Ti on Mo's site beside a vacancy of S in free-standing monolayer 2H-MoS2 by r2SCAN+rVV10 (remark: a lower bound, as the guest's own compounds aren't counted; not checked against measurements) => uncharged-defect formation energy (Mo-rich, μ_Ti from bulk hcp Ti) 0.88 eV, uncharged-defect formation energy (S-rich, μ_Ti from bulk hcp Ti) -0.51 eV
O_Se substitution with a neighbouring V_Se on the far side of free-standing 1L 2H-WSe<sub>2</sub> by r2SCAN+rVV10 (remark: a lower bound, as the guest's own compounds aren't counted; not checked against measurements) => defect formation energy in the neutral charge state, W-rich limit, O<sub>2</sub> gas as the O reservoir -0.66 eV, defect formation energy in the neutral charge state, Se-rich limit, O<sub>2</sub> gas as the O reservoir 0.96 eV
Sc_W in free-standing monolayer 2H-WS<sub>2</sub> by HSE (remark: a lower bound, as the guest's own compounds aren't counted; not checked against measurements) => uncharged-defect formation energy (W-rich, μ_Sc from bulk hcp Sc) 0.39 eV, uncharged-defect formation energy (S-rich, μ_Sc from bulk hcp Sc) -2.35 eV